DFT results

- bare Cu(100), recoil ejection of Cu from the surface, kick 25° from the outward normal at a random open azimuth to the Cu atom, which has 8 Cu-Cu bonds to the surface and is outermost, 1.01 nm² cell at 0 K: r2SCAN molecular dynamics (remark: not checked against measurements) outward E_kin of Cu after escape (estimate for 7.349 eV recoil) 0.77 eV